DFT results

Q: What does TASK give for interstitial O near the interface of SiO2 on the polar faces of Al0.25Ga0.75N (0.4 Å into the amorphous SiO2 from interface 2, the N face, (000-1), of Al0.25Ga0.75N against SiO2, bonded to 1 N + 1 Si at charge +1, bonded to 1 Al + 1 Ga + 1 Si at charge -2) (remark: one site in one model; shallow levels aren't counted; includes a wider rearrangement of the stack)?
A: The lowest-energy charge state with the Fermi level at the Al0.25Ga0.75N valence band edge is 1 e and the stable charge state at the CBM of Al0.25Ga0.75N is -2 e.

Task: estimate the r2SCAN meta-GGA result for an O interstitial near where Al2O3 meets the (0001) face of Al0.25Ga0.75N (0.5 Å into the Al0.25Ga0.75N from interface 1, the Ga face, (0001), of Al0.25Ga0.75N against Al2O3, bonded to 1 Al + 3 Ga at charge +2, bonded to 1 Al + 2 Ga at charge -2) (remark: one site in one model; shallow levels aren't counted; includes a wider rearrangement of the stack; the defect moves or rebonds away from this site; its depth differs with its charge).
Answer: lowest-energy charge state with the Fermi level at the Al0.25Ga0.75N valence band edge 2 e and stable charge state at the CBM of Al0.25Ga0.75N -2 e